First-principles data

[evGW0] claudetite (arsenic(III) oxide): calculated band gap = 6.3 eV [measured: band gap 4.0 eV (monoclinic)]